{"compound": "cubic WRh₇", "space_group": "Fm-3m", "method": "r2SCAN", "mass per unit volume [g/cm3]": 13.49, "decomposition energy ΔE_d (compound minus competing phases) [meV/atom]": 54, "cohesive energy [eV/atom]": 5.87, "DOS at E_F [per eV per atom]": 0.87}
{"compound": "rhombohedral MgCdTeS", "space_group": "R3m", "method": "r2SCAN+rVV10", "net spin moment [μB/atom]": 0.00}
{"compound": "tetragonal Sr₄CdO₅(001)", "space_group": "I4/m", "method": "r2SCAN", "ionization energy [eV]": 3.92}
{"compound": "monoclinic Ba₂GeSi₃O₁₀", "space_group": "P2₁", "method": "HSE06", "calculated E_g (direct) [eV]": 6.25}
{"compound": "orthorhombic Ba₄Nb₁₄O₂₃", "space_group": "Cmmm", "method": "HSE06", "calculated electronic band gap [eV]": 0.00}
{"compound": "trigonal Mg₂Mn₂Ta₂O₉", "space_group": "P-3c1", "method": "r2SCAN", "V/N [Å³/atom]": 11.2}
{"compound": "HfPdGe", "space_group": "Pnma", "system": "(210) surface", "method": "r2SCAN", "workfunction [eV]": 4.39}
{"compound": "HfTi5N5", "space_group": "C2/m", "system": "(010) surface", "method": "r2SCAN", "E_surf [J/m^2]": 1.63}
{"compound": "orthorhombic CsCuO", "space_group": "Cmcm", "method": "HSE06", "net spin moment [μB/atom]": 0.00}
{"compound": "hexagonal Hf₃Al(30-31)", "space_group": "P6₃/mmc", "method": "r2SCAN", "E_surf [J/m^2]": 2.05}
{"compound": "C49 titanium disilicide(150)", "method": "r2SCAN", "E_surf [J/m^2]": 1.75}
{"compound": "trigonal MgZn₂As₂", "space_group": "P-3m1", "method": "HSE06", "calculated electronic band gap [eV]": 0.71}
{"compound": "monoclinic Mg₄SiS₆", "space_group": "Cc", "method": "the study of doping limits (r2SCAN+rVV10, against HSE06's band edges)", "n-type doping limit below the conduction band minimum [eV]": 0.787}
{"compound": "trigonal Bi₄As₂Te₃", "space_group": "P-3m1", "method": "rev-vdW-DF2", "net spin moment [μB/atom]": 0.00}
{"compound": "monoclinic Gd₇LuMo₁₂O₄₈", "space_group": "Cm", "method": "r2SCAN", "mass per unit volume [g/cm3]": 4.54, "decomposition energy ΔE_d (compound minus competing phases) [meV/atom]": 11, "cohesive energy [eV/atom]": 6.17}
{"compound": "rhombohedral Pt₂Se₃(0001)", "space_group": "R-3m", "method": "r2SCAN+rVV10", "workfunction [eV]": 5.18}
{"compound": "rhombohedral Fe₂Co₂Al", "space_group": "R-3m", "method": "r2SCAN", "V/N [Å³/atom]": 11.4}
{"compound": "orthorhombic HfGaGe(010)", "space_group": "Cmcm", "method": "r2SCAN", "workfunction [eV]": 4.12}
{"compound": "Zr3O", "space_group": "R-3c", "method": "r2SCAN", "elongation of the equilibrium crystal habit": 1.07, "equilibrium morphology flatness": 1, "weighted surface energy of the Wulff shape [J/m^2]": 1.879, "5 nm particle formation energy [eV/atom]": -1.257, "sphericity of the equilibrium crystal shape": 0.96}
{"compound": "AcNi2Ge", "space_group": "Pnma", "method": "r2SCAN", "mass per unit volume [g/cm3]": 9.47, "decomposition energy ΔE_d (compound minus competing phases) [meV/atom]": 70, "cohesive energy [eV/atom]": 4.63, "DOS at E_F [per eV per atom]": 0.40}
{"compound": "LaMgSb2", "space_group": "P4/nmm", "method": "r2SCAN", "calculated electronic band gap [eV]": 0.00}
{"compound": "monoclinic Ca₁₃Al₁₄", "space_group": "C2/m", "system": "face: (1 0 -1)", "method": "r2SCAN", "(10−1) surface energy (lowest-energy termination) [J/m^2]": 0.67, "work function of the most stable (10−1) termination [eV]": 2.86}
{"compound": "AgAlSeS", "space_group": "Cc", "method": "derived from HSE06, and from the study of doping limits (r2SCAN, against HSE06's band edges)", "width of the Fermi-level window between the doping limits [eV]": 1.67}
{"compound": "MnAu3(IO3)6", "space_group": "P-1", "method": "r2SCAN", "shear modulus [GPa]": 16, "Young's modulus of elasticity [GPa]": 40}
{"compound": "orthorhombic Sr₂Ag₂Al(100)", "space_group": "Immm", "method": "r2SCAN", "workfunction [eV]": 2.21}
{"compound": "2H-YCuO₂", "space_group": "P6₃/mmc", "method": "r2SCAN", "V/N [Å³/atom]": 15.3}
{"compound": "kesterite Cu₂BeSnS₄", "system": "elements: metals", "method": "r2SCAN", "ΔE for the lowest-energy site swap of two unlike atoms [eV]": 0.44}
{"compound": "tetragonal Sc₅Ni₂Bi(105)", "space_group": "I4/mcm", "method": "r2SCAN", "E_surf [J/m^2]": 1.09}
{"compound": "hexagonal HfCoSn", "space_group": "P-62m", "method": "r2SCAN", "V/N [Å³/atom]": 17.2}
{"compound": "orthorhombic CsCaI3", "space_group": "Pnma", "method": "r2SCAN+U, scaled to measurement", "Mn²⁺ emission energy (r2SCAN+U) [eV]": 1.96}
{"compound": "Cu3PSe4", "space_group": "Pmn21", "method": "HSE06", "E_form [eV/atom]": -0.28}
{"compound": "Sr2Pd5Zn4", "space_group": "Fmmm", "method": "r2SCAN", "net spin moment [μB/atom]": 0.00}